First-principles data

[ωB97M-V/SMD//B3LYP-D4] reaction in which H2O2 oxidizes the Si-Si bond of the silicon model cluster Si(OH)3-SiH3 in water, 2 more waters included explicitly, 1 mol dm⁻³ etchant, oxidation proceeds stepwise (remark: this method missed its lab check; the change with temperature is unreliable): Gibbs energy barrier at 80 °C (largest rise from the reactants or any minimum reached first) = 105.2 kJ/mol, log10 of the Eyring rate per bond in s⁻¹ (80 °C, 1 mol/L of etchant) = -2.7